r2SCAN+rVV10 predicts that the beryllium zirconium tantalum bromide BeZr$_{4}$Ta$_{2}$Br$_{12}$ (P-1) has a largest atomic moment of 0.26 μB, a magnetisation of 0.00 T and a lead of parallel spins over the best other order of -9 meV per magnetic atom.